First-principles data

Formula & Space group & System & Functional & Result \\
\hline
Y4MgZnSe8 & F-43m & at 1 GPa & vdW-DF & reciprocal of the direction-averaged inverse hole effective mass 0.445 m0 \\
KMgSb & P4/nmm, #129 & -4.5% equibiaxial strain in (110) & GGA-PBE & reciprocal of the direction-averaged inverse hole effective mass 0.532 m0; strain energy per atom 22.79 meV atom⁻¹; mean in-plane normal stress in the tension-positive convention -2.738 GPa \\